Computed values

* [Zr(C2H2O3)(OH)2(H2O)3] in aqueous solution, distorted pentagonal bipyramidal, singlet, ligand bound by 1 alcohol O and 1 carboxyl O; ligand, in any protonation state: glycolate: B3LYP-D4/C-PCM with no outer waters highest harmonic wavenumber 3826 cm-1
* [VOCl(OH)(H2O)3]+ in water, distorted octahedral structure, 2S + 1 = 1: B3LYP-D4/C-PCM with no outer waters highest harmonic wavenumber 3823 cm-1